Simulation summary

a-InGaZnO<sub>4</sub> obtained at a quenching rate of 3 K ps⁻¹, O atom (bonded to 1 In and 2 Ga; to 2 In and 2 Ga without the defect; 1.81 Å from the defect) at interstitial H (charge +1; as a hydroxyl; nearest metals Ga at 2.5 Å, Ga at 2.5 Å, In at 2.7 Å, In at 2.7 Å and In at 3.0 Å) / HSE06 on r2SCAN geometries (remark: such values missed their lab check; a learned potential made the glass) / C_Q (e²qQ/h) of ¹⁷O: 3.76 MHz
Q³ α-cristobalite SiO<sub>2</sub>(101) surface (4.9 SiOH nm⁻²), gain peak (mostly the rock of CH3 bonded to N; the higher in wavenumber of 2 such) in the infrared difference spectrum (after less before, reacting groups only, field normal to the surface, 20 cm-1 line width) of the step O-H* + SiMe2(NMe2)2 → O-SiMe(NMe2)2* + CH4, lateral cell size 1.6 nm² / r2SCAN+rVV10 (remark: such values missed their lab check in r2SCAN+rVV10; the product may have lower forms) / harmonic wavenumber: 1326 1/cm
diamond cubic silicon, Cu<sub>Si</sub> center, in the q = -1 charge state / r²SCAN (remark: rough, as its electronic state depends on the k-points) / off-centre shift of copper relative to the lattice site: 0.04 Å
gas-phase dissociative ionization e⁻ + MnCp(OH) → Mn(OH) + Cp⁺ + 2 e⁻ / r2SCAN-D4//ωB97X-D3(BJ) (remark: not checked against measurements) / thermodynamic threshold energy at 0 K: 11.29 eV